Computed values

A Cl atom (in Cl3OW; bonded to W) of reacted WOCl4 (split into Cl3OW (on Ru) and Cl (on Ru)) on clean Ru(0001) (θ = 0.99 nm⁻²) was studied in r²SCAN ΔSCF on r²SCAN+rVV10 geometries (remark: not checked against measurements; other products may be lower), where its Cl 2p3/2 XPS chemical shift referenced to Cl bonded to W in the free WOCl4 molecule after addition of the adsorbate-free surface's work function equals -2.50 eV, its initial-state contribution to the Cl 2p3/2 core-level shift relative to Cl bonded to W in gas-phase WOCl4, with the work function of the adsorbate-free surface added equals -0.50 eV and its Cl 2p3/2 core-level shift minus its initial-state part, both relative to Cl bonded to W in gas-phase WOCl4 and with the adsorbate-free surface work function added equals -2.00 eV.
A Cl atom (bonded to 3 Rh of the surface) of reacted BCl3 (split into BCl2 (on Rh) and Cl (on Rh)) on bare Rh(111) (coverage 1.01 per nm²) was studied in PBEsol ΔSCF on r²SCAN+rVV10 geometries (remark: not checked against measurements; other products may be lower), where its Cl 2p3/2 XPS chemical shift referenced to Cl bonded to B in the free BCl3 molecule after addition of the adsorbate-free surface's work function equals -2.81 eV.
Within r²SCAN ΔSCF on r²SCAN+rVV10 geometries, a Cl atom (in C3H7Cl2Si; bonded to Si; accepting an H bond from O; one of 2 alike) of the adsorbed product of the step O-H* + Si(nPr)Cl3 → O-Si(nPr)Cl2* + HCl on hydroxylated α-Al2O3(0001) slab carrying 15.3 bridging OH groups per square nanometer of surface (θ = 0.73 nm⁻²) (remark: not checked against measurements; the product may have lower forms) is found to have a core-level Cl 2p3/2 binding-energy shift (relative to Cl bonded to Si in gaseous Si(nPr)Cl3) of -2.22 eV, an initial-state part of the Cl 2p3/2 shift (relative to Cl bonded to Si in gaseous Si(nPr)Cl3) of -1.31 eV and a final-state (screening) part of the Cl 2p3/2 shift (relative to Cl bonded to Si in gaseous Si(nPr)Cl3) of -0.91 eV.
Within r²SCAN ΔSCF on r²SCAN+rVV10 geometries, a Cl atom (bonded to Si of the surface; 1.7 Å above the adsorbate-free surface's top heavy atom; one of 2 alike) of reacted InCl3 (split into In (on Si) and 3 × Cl (on Si)) on bare Si(100) in the p(2×2) buckled-dimer reconstruction (θ = 0.85 nm⁻²) (remark: not checked against measurements; other products may be lower) is found to have a Cl 2p3/2 XPS chemical shift referenced to the Cl atom bonded to In in the free InCl3 molecule of -1.85 eV, a Cl 2p3/2 CLS in the initial-state approximation, relative to Cl bonded to In in isolated InCl3 molecules of -0.01 eV and a Cl 2p3/2 core-level shift minus its initial-state part, relative to Cl bonded to In in gas-phase InCl3 of -1.84 eV.